Task: estimate the r2SCAN+rVV10 result for the Mg4Ta2O9 (0001) (P-3c1)/MgS (100) (Fm-3m) interface.
Answer: work of separation 0.651 J/m^2, shortest nearest-neighbor distance across the interface 2.09 Å and dipole-induced potential shift at the interface -1.13 eV

Q: What does r2SCAN+rVV10 give for P6/mmm YSi2(10-11) on Immm Na2PtO2(001) (remark: this method failed a lab check: work of separation)?
A: The work of separation is 0.654 J/m^2.

Task: estimate the r2SCAN+rVV10 result for the LaLuO3 (100) (Pnma)/NaLuS2 (10-14) (R-3m) interface.
Answer: work of separation 1.09 J/m^2, shortest nearest-neighbor distance across the interface 2.10 Å and dipole-induced potential shift at the interface -0.459 eV

Task: estimate the r2SCAN+rVV10 result for the YB12 (100) (Fm-3m)/Ti6Ge5 (010) (Ibam) interface.
Answer: work of separation 3.31 J/m^2, shortest nearest-neighbor distance across the interface 2.04 Å and V_CPD 1.12 eV

Task: estimate the r2SCAN+rVV10 result for the NaBr (110) (Fm-3m)/As2S3 (010) (P21/c) interface.
Answer: work of separation 0.258 J/m^2, shortest nearest-neighbor distance across the interface 3.02 Å and dipole-induced potential shift at the interface 0.278 eV

Q: What does r2SCAN+rVV10 give for the BaTiO3 (010) (Amm2)/AlInP2 (112) (P-4m2) [zincblende (110)] interface, fit 2?
A: The work of separation is 1.41 J/m^2, the shortest nearest-neighbor distance across the interface is 1.82 Å and the dipole-induced potential shift at the interface is -2.16 eV.

Task: estimate the r2SCAN+rVV10 result for the Li3TaO4 (001) (C2/c)/FeSi (100) (P213) interface.
Answer: work of separation 1.91 J/m^2, shortest nearest-neighbor distance across the interface 1.78 Å and dipole-induced potential shift at the interface -1.16 eV

Task: estimate the r2SCAN+rVV10 result for the Mg (0001) (P63/mmc)/TiRe (110) (Pm-3m) interface, fit 2.
Answer: work of separation 2.76 J/m^2, shortest nearest-neighbor distance across the interface 2.76 Å and V_CPD -0.929 eV